crystal & space group & system & method & remark & result \\
\hline
adsorbate-free β-Ga2O3(010) & - & surface Ga atom (bonded to 3 O, and to Cl of the adsorbate; 0.3 Å below the adsorbate-free surface's top heavy atom) beside reacted MoO2Cl2 (split into ClMoO2 (on Ga and O) and Cl (on Ga)), θ = 0.73 nm⁻² & r²SCAN ΔSCF on r²SCAN+rVV10 geometries & its lab check passed, but had no case like this; the surface is metastable, as it has a lower form; its calibration, in a metal, may not carry over; other products may be lower & Ga 2p3/2 core ionization energy (relative to the vacuum level of the surface with no adsorbate, calibrated using one experimental peak) 1123.27 eV \\
CH3CH2O on the DMBD-covered Ru(0001) surface (1.3 DMBD nm⁻²) & - & 1.59 nm² cell, dmbd: 2,3-dimethylbutadiene & RPBE//rev-vdW-DF2 & the same calculation in rev-vdW-DF2 missed its lab check on clean surfaces & formation energy E_f with respect to gaseous CH4, H2O and H2 2.04 eV \\
IrO2 & P4_2/mnm & Co diffusing by the vacancy mechanism, substitutional on the Ir site, paired with an Ir vacancy, chemical potentials limited by the elemental phases or spontaneous vacancy formation, competing compounds neglected & optB86b-vdW on r²SCAN geometries & the same calculation in r2SCAN missed its lab check; a lower path may be missing; diffusion in real samples may be far faster & Ir-rich activation energy for diffusion via equilibrium vacancies 7.15 eV; O-rich activation energy for diffusion via equilibrium vacancies 4.31 eV \\
non-crystalline In–Ga–Zn oxide with [In]:[Ga]:[Zn] = 1:3:6 & - & O atom (bonded to 3 Ga; 3.18 Å from the defect) at an O vacancy (charge +2; the missing O was bonded to 1 Ga and 2 Zn; nearest metals Zn at 1.8 Å, Ga at 2.4 Å, Zn at 2.5 Å, Zn at 2.7 Å and Ga at 2.8 Å) & HSE06 on r²SCAN geometries & such values missed their lab check; a learned potential made the glass; includes a lasting rearrangement of the glass & nuclear quadrupole coupling constant C_Q of ¹⁷O 5.40 MHz \\
the gas-phase dissociative electron attachment e⁻ + TeCl(OtBu) → TeCl⁻ + OtBu & - & - & B2GP-PLYP-D3(BJ)//ωB97X-D3(BJ) & not checked against measurements & minimum energy thermochemically required for the reaction at 0 K 0.12 eV \\
loss of one H atom from adsorbed HCOOH to the Mo(321) surface, leaving COOH* and H*, at a chlorine precoverage of 7.2 atoms per nm² & - & slab area 1.11 × 10⁻¹⁴ cm² per cell & harmonic transition-state theory on RPBE//rev-vdW-DF2 & the barrier may be too high, as the path starts above the reactants' lowest state & log10 of the reverse rate coefficient in s⁻¹ per surface site at 300 °C, for unit coverages of the reacting species 3.6 \\
Ti & P6_3/mmc & substitutional In on the Ti site at the maximum of the generalized stacking fault energy (GSFE) curve for 1/3[-12-10] slip on the (10-10) plane & PBEsol on r²SCAN geometries & not checked against measurements & segregation energy at the site closest to the fault plane (negative = bound) -0.087 eV; minimum segregation energy among sites near the fault, negative if attractive -0.158 eV \\
V_O + H near the interface of a-La2O3 on a-SiO2 & - & in the amorphous La2O3, 1.8 Å away from interface 1 & HISS & one site in one model; a nearby site is lower; a lower state of another sort isn't counted; not checked against measurements & detachment energy of hydrogen as a free atom, with the charge state staying at +1 3.60 eV \\